{"compound": "Zr₂GaC", "space_group": "R3m", "method": "PET-OMat-S (machine-learned potential)", "shear modulus (Hill average) [GPa]": 69.96, "Young's modulus (Hill average) [GPa]": 174.1, "elastic constant C11 [GPa]": 227.0, "elastic constant C12 [GPa]": 72.05, "elastic constant C13 [GPa]": 59.79, "elastic constant C33 [GPa]": 190.3}